DFT results

## gaseous MoCl3Br, name: bromotrichloromolybdenum
PBE0-D3(BJ)//ωB97X-D3(BJ) results
remark: the singlet is spin-contaminated, so the true gap is probably about twice this
relative electronic energy of the singlet (triplet = 0): 0.35 eV

## gaseous TiMe⁻, triplet, anion of: methyltitanium
r2SCAN-D4//ωB97X-D3(BJ) results
remark: the singlet is spin-contaminated, so the true gap is probably about twice this
relative electronic energy of the singlet (triplet = 0): 0.50 eV

## gaseous MoCpMe, name: (cyclopentadienyl)(methyl)molybdenum
B2GP-PLYP-D3(BJ)//ωB97X-D3(BJ) results
remark: the singlet is spin-contaminated, so the true gap is probably about twice this
relative electronic energy of the singlet (triplet = 0): 0.23 eV

## gaseous P(OEt), name: ethoxophosphorus
ωB97M-V//ωB97X-D3(BJ) results
remark: the singlet is spin-contaminated, so the true gap is probably about twice this
relative electronic energy of the singlet (triplet = 0): 0.27 eV

## gaseous Ti(OtBu)⁺, triplet, rearranged, cation of: (tert-butoxo)titanium
PBE0-D3(BJ)//ωB97X-D3(BJ) results
remark: the singlet is spin-contaminated, so the true gap is probably about twice this
relative electronic energy of the singlet (triplet = 0): 0.40 eV

## gaseous Cu(OH)(dmap)⁺, triplet, cation of: (1-dimethylamino-2-propoxo)(hydroxo)copper
B2GP-PLYP-D3(BJ)//ωB97X-D3(BJ) results
remark: the singlet is spin-contaminated, so the true gap is probably about twice this; a ground state's spin is unsure; the ion is at best metastable
relative electronic energy of the singlet (triplet = 0): 0.05 eV

## gaseous TaMeCl⁺, triplet, cation of: chloro(methyl)tantalum
r2SCAN-D4//ωB97X-D3(BJ) results
remark: the singlet is spin-contaminated, so the true gap is probably about twice this
relative electronic energy of the singlet (triplet = 0): 0.15 eV

## gaseous TiCp2Me⁻, triplet, anion of: bis(cyclopentadienyl)(methyl)titanium
PBE0-D3(BJ)//ωB97X-D3(BJ) results
remark: the singlet is spin-contaminated, so the true gap may differ much
relative electronic energy of the singlet (triplet = 0): 0.19 eV

## gaseous RhCl(OH)⁻, triplet, anion of: chloro(hydroxo)rhodium
r2SCAN-D4//ωB97X-D3(BJ) results
remark: the singlet is spin-contaminated, so the true gap is probably about twice this
relative electronic energy of the singlet (triplet = 0): 0.40 eV

## gaseous ZrI⁺, triplet, cation of: zirconium monoiodide
r2SCAN-D4//ωB97X-D3(BJ) results
remark: the singlet is spin-contaminated, so the true gap is probably about twice this
relative electronic energy of the singlet (triplet = 0): 0.22 eV

## gaseous Nb(NMe2)2⁺, triplet, cation of: bis(dimethylamido)niobium
r2SCAN-D4//ωB97X-D3(BJ) results
remark: the singlet is spin-contaminated, so the true gap is probably about twice this
relative electronic energy of the singlet (triplet = 0): 0.27 eV

## gaseous ReCl5, name: rhenium pentachloride
PBE0-D3(BJ)//ωB97X-D3(BJ) results
remark: the singlet is spin-contaminated, so the true gap is probably about twice this
relative electronic energy of the singlet (triplet = 0): 0.30 eV

## gaseous WS, name: tungsten monosulfide
r2SCAN-D4//ωB97X-D3(BJ) results
remark: the singlet is spin-contaminated, so the true gap is probably about twice this; a ground state's spin is unsure
relative electronic energy of the singlet (triplet = 0): -0.03 eV

## gaseous GeH⁻, triplet, anion of: germylidyne radical
ωB97M-V//ωB97X-D3(BJ) results
remark: the singlet is spin-contaminated, so the true gap is probably about twice this
relative electronic energy of the singlet (triplet = 0): 0.21 eV

## gaseous RuF3⁺, triplet, cation of: ruthenium trifluoride
PBE0-D3(BJ)//ωB97X-D3(BJ) results
remark: the singlet is spin-contaminated, so the true gap is probably about twice this; a ground state's spin is unsure
relative electronic energy of the singlet (triplet = 0): 0.34 eV

## gaseous Mo(NtBu)(OH)⁻, triplet, anion of: (tert-butylimido)(hydroxo)molybdenum
ωB97M-V//ωB97X-D3(BJ) results
remark: the singlet is spin-contaminated, so the true gap is probably about twice this
relative electronic energy of the singlet (triplet = 0): 0.42 eV